rev-vdW-DF2 predicts that NbOBrI2 (C2/m, #12) (1 GPa) has a cell volume per atom of 27.8 Å^3/atom.
GAM gives In4GaSb2As3 (Cm, #8) ((100) in-plane biaxial strain of +1%) a cell volume per atom of 33.0 Å^3/atom.
r²SCAN predicts that TiNbRh6Tl4 (Cmmm, #65) has a cell volume per atom of 17.2 Å^3/atom.
rVV10 gives Mn4Pd3Ni (I4/mmm, #139) a cell volume per atom of 14.7 Å^3/atom.
HSE06 gives Ca4CdPb2 (R-3m, #166) a cell volume per atom of 32.7 Å^3/atom.
PET-OMat-S+D3(BJ) (machine-learned potential) gives LiCd2GaSe3S (P1, #1) a cell volume per atom of 24.8 Å^3/atom.
r²SCAN predicts that Pb3SeTe2 (C2/c, #15) has a cell volume per atom of 33.1 Å^3/atom.
BEEF-vdW predicts that Zr2Al3Ni (R-3m, #166) has a cell volume per atom of 16.8 Å^3/atom.
MACE-MPA-0 (machine-learned potential) predicts that Sr2ZnN2O8 (C2/m, #12) has a cell volume per atom of 13.9 Å^3/atom.
HSE06 predicts that MoNiAg2Al6 (Amm2) has a cell volume per atom of 15.0 Å^3/atom.
HSE12s+SOC predicts that Ca10N4SeS3 (P1, #1) has a cell volume per atom of 20.9 Å^3/atom.
rev-vdW-DF2 gives HfZrTiSe6 (Cm, #8) (uniaxially strained by -1% along [100]) a cell volume per atom of 23.7 Å^3/atom.